First-principles data

compound, space group, method, result
MoSe₄Cl, P1̄, r2SCAN+rVV10 shifted to the HSE06 gap, computed absorption onset relative to the band gap 0.40 eV; photon energy at which the direct absorption coefficient reaches 10 μm⁻¹ 2.51 eV; direct optical absorption coefficient α at λ = 589 nm 0.00 per μm; η_max of an ideal 0.5 μm thick solar cell (direct transitions only) 14.6 %
AlZn₁₁Sr, C2/m, r²SCAN, principal EFG component V_zz at the Sr site 1.35 ×10²¹ V/m²; η_Q(Sr) 0.24; magnitude of C_Q(Sr) 9.95 MHz; maximum strontium nuclear quadrupole resonance (NQR) frequency 1.65 MHz; principal EFG component V_zz at the Al site 0.54 ×10²¹ V/m²; η_Q(Al) 0.96
Ni₂Fe₃, P4/mmm, r²SCAN, mean atoms-in-molecules (AIM) basin volume for Fe 11.1 Å³; mean atoms-in-molecules (AIM) basin volume for Ni 11.6 Å³
Cr₂LaRbO₈, P4/nnc, r²SCAN, principal EFG component V_zz at the Rb site 3.54 ×10²¹ V/m²; η_Q(Rb) 0.00; magnitude of C_Q(Rb) 11.4 MHz; maximum rubidium nuclear quadrupole resonance (NQR) frequency 5.72 MHz; principal EFG component V_zz at the La site 7.03 ×10²¹ V/m²; η_Q(La) 0.00
Ga₂AuLiS₄, I4̄, r²SCAN, Ga–S nearest-neighbor distance 2.29 angstrom; Li–S nearest-neighbor distance 2.43 angstrom; Au–S nearest-neighbor distance 2.51 angstrom
AgGdBaTe₂Se, Cmcm, r2SCAN+rVV10 shifted to the HSE06 gap, n_a(589 nm) 3.07; b-axis refractive index at 589 nm 3.14; real part of the refractive index for E ∥ c at 589 nm 3.09
TaAg₃S₄, Pmn2₁, r2SCAN shifted to the HSE06 gap, computed absorption onset relative to the band gap 0.39 eV; photon energy at which the direct absorption coefficient reaches 10 μm⁻¹ 2.92 eV; direct optical absorption coefficient α at λ = 589 nm 0.00 per μm; η_max of an ideal 0.5 μm thick solar cell (direct transitions only) 6.1 %
Ba₂TeBr₂F, Ibam, r2SCAN+rVV10, mean atomic volume 32.6 Å³/atom
Cu₅Ge₂S₇, C2, r²SCAN, Ge–S nearest-neighbor distance 2.24 angstrom; Cu–S nearest-neighbor distance 2.26 angstrom
Sc2FePt, P4/mmm, r²SCAN, net magnetization 0.23 T; spin polarization at the Fermi level -43 %
SnEu₂S₄, Pbam, r2SCAN+rVV10, mean atoms-in-molecules (AIM) basin volume for Eu 19.4 Å³; mean atoms-in-molecules (AIM) basin volume for Sn 16.3 Å³; mean atoms-in-molecules (AIM) basin volume for S 28.0 Å³
C₆H₁₃InO₃, P1, r2SCAN+rVV10, density of states effective mass for electrons 2.4 m_0; 300 K effective density of conduction-band states N_C 9.2e+19 per cm³; energy separation to the next conduction band 0.14 eV; hole mass 19 m_0; density-of-states mass m_d* for holes 13 m_0; valence band effective density of states N_v at 300 K 1.2e+21 per cm³
VInSe₃, P2₁/m, r²SCAN, centre of gravity of the occupied Se 4p states with respect to the top of the valence band -2.99 eV
La2Rh6P, Fm-3m, r²SCAN, bare Drude plasma energy 4.28 eV; first (lowest) plasmon energy 11.71 eV; plasmonic FOM (−Re ε/Im ε) at 633 nm 0.00; solar absorptance α_s (opaque) 46 %; visible light transmittance of a 10 nm film 32 %; average interband ε₂ between 800 and 2500 nm 25
Pt₂Ni₃, P1̄, r²SCAN, single-crystal elastic constant C24 -20.3 GPa; single-crystal elastic constant C25 -13.2 GPa; single-crystal elastic constant C26 -19.2 GPa; single-crystal elastic constant C34 6.4 GPa; single-crystal elastic constant C35 31.2 GPa; single-crystal elastic constant C36 -9.2 GPa
Ca6Mg23, Fm-3m, r²SCAN, reflectance at 450 nm 79 %; reflectance at 550 nm 80 %; reflectance at 633 nm 80 %; reflectance at 650 nm 80 %